We ran r2SCAN on an In atom (bonded to 5 O; 3.25 Å from the defect) at an O vacancy (charge 0; the missing O was bonded to 2 In and 1 Ga; nearest metals In at 1.5 Å, In at 2.0 Å, Ga at 2.9 Å, Ga at 3.2 Å and In at 3.2 Å) in a-InGaZnO₄ at a low density of 5.53 g/cm³ (remark: not checked against measurements; a learned potential made the glass; with the core hole its sign may differ) and found that its In 1s XPS binding energy shift (initial-state approximation) referenced to the mean of all In sites in the defect-free film is 0.12 eV and its initial-state ΔBE(In 1s) vs. the same atom without the defect is 0.07 eV.